compound	space group	system	method	result
Sc4Pb3Ge5	Cm	-	r2SCAN	mean density of states in a window of roughly ±0.4 eV centred on E_F 0.459 states/eV per atom; G_VRH 36.89 GPa; E_VRH 94.34 GPa; highest Γ-point phonon frequency of the simulation cell 229.8 cm-1; ΔE_mix vs. Cmcm ScGe2 and Cmcm ScPb2 104.6 meV atom⁻¹; ν_H 0.279
Ga5AlN5As	Cm	neutral N vacancy (site 2 of 5), 36-atom cell	HSE06	mean density of states in a window of roughly ±0.4 eV centred on E_F 0.094 states/eV per atom
CoAuSn2	P-3m1	-	HSE06	mean density of states in a window of roughly ±0.4 eV centred on E_F 0.391 states/eV per atom; G_VRH 46.30 GPa; E_VRH 122.6 GPa; stiffness matrix element C11 168.5 GPa; stiffness matrix element C12 95.05 GPa; stiffness matrix element C13 73.40 GPa
La3PdAl3Si2	P31m	-	OFR2	mean density of states in a window of roughly ±0.4 eV centred on E_F 0.477 states/eV per atom
Nb3Bi	Pm-3n	-	r2SCAN	mean density of states in a window of roughly ±0.4 eV centred on E_F 0.566 states/eV per atom
Ti2Co2Ni2GaAl	P-4m2	neutral Co-on-Ga antisite defect, 32 atoms per supercell	r2SCAN	mean density of states in a window of roughly ±0.4 eV centred on E_F 0.391 states/eV per atom; degree of spin polarisation around E_F 29.04 %; total spin moment per cell 17.97 Bohr magnetons; maximum spin magnetic moment on a single atom 2.100 Bohr magnetons
Au5Ag6Ga	C2/m	-	SOGGA	mean density of states in a window of roughly ±0.4 eV centred on E_F 0.299 states/eV per atom
Sc5C	R-3m	-	r2SCAN+D3(BJ)-ATM	mean density of states in a window of roughly ±0.4 eV centred on E_F 1.212 states/eV per atom
Mn5Si3-type Y5Si3	-	Be-on-Si substitution, 1-in-18 replacement	HSEsol	mean density of states in a window of roughly ±0.4 eV centred on E_F 0.453 states/eV per atom
Ni3Sn-type Mn3Sn	-	Au-on-Sn substitution, 1-in-6 replacement	r2SCAN	mean density of states in a window of roughly ±0.4 eV centred on E_F 0.720 states/eV per atom; degree of spin polarisation around E_F -50.95 %; total spin moment per cell 69.33 Bohr magnetons; maximum spin magnetic moment on a single atom 3.991 Bohr magnetons
AuSnSb	F-43m	Bi-on-Sb substitution, 1-in-8 replacement	mBEEF	mean density of states in a window of roughly ±0.4 eV centred on E_F 0.368 states/eV per atom
ZrRuAl	P31m	Zn-on-Al substitution, 1-in-9 replacement	r2SCAN	mean density of states in a window of roughly ±0.4 eV centred on E_F 0.664 states/eV per atom
TaPt	Pmma	neutral vacant Ta site (site 2 of 2), 24 atoms per supercell	r2SCAN	mean density of states in a window of roughly ±0.4 eV centred on E_F 0.574 states/eV per atom
Au2Cu3	P4/m	-	r2SCAN+rVV10	mean density of states in a window of roughly ±0.4 eV centred on E_F 0.276 states/eV per atom
YPt3P	Pm	-	HSE06	mean density of states in a window of roughly ±0.4 eV centred on E_F 0.379 states/eV per atom
Nb14ZnSn	P4/mmm	Zr substituting for Nb (site 1 of 5), 1 in 28	r2SCAN	mean density of states in a window of roughly ±0.4 eV centred on E_F 1.022 states/eV per atom
Ni2B	I4/mcm	-	HSE03	mean density of states in a window of roughly ±0.4 eV centred on E_F 0.420 states/eV per atom
Mg2PdGa8	P4/mmm	neutral Mg vacancy, 33-atom cell	r2SCAN	mean density of states in a window of roughly ±0.4 eV centred on E_F 0.330 states/eV per atom
La2Pd4Ge3As	P4mm	neutral As-on-Ge antisite defect (site 3 of 3), 30 atoms per supercell	v2-sregTM	mean density of states in a window of roughly ±0.4 eV centred on E_F 0.491 states/eV per atom
LuAgSn	P31m	-	BEEF-vdW	mean density of states in a window of roughly ±0.4 eV centred on E_F 0.199 states/eV per atom
Mg2Y2Cu	C2/c	neutral vacant Y site, 30 atoms per supercell	LDA	mean density of states in a window of roughly ±0.4 eV centred on E_F 0.851 states/eV per atom
RuCo7Si8	R3	neutral vacant Co site (site 2 of 3), 32 atoms per supercell	r2SCAN	mean density of states in a window of roughly ±0.4 eV centred on E_F 0.443 states/eV per atom
Ru2RhCo2Al5	P1	Ni-on-Co substitution (14-fold site), 1-in-6 replacement	r2SCAN	mean density of states in a window of roughly ±0.4 eV centred on E_F 0.359 states/eV per atom
CrAg3S4	I-42m	neutral vacant Ag site (site 1 of 2), 32 atoms per supercell	TASK	mean density of states in a window of roughly ±0.4 eV centred on E_F 0.373 states/eV per atom; degree of spin polarisation around E_F 73.20 %; total spin moment per cell 2.999 Bohr magnetons; maximum spin magnetic moment on a single atom 2.105 Bohr magnetons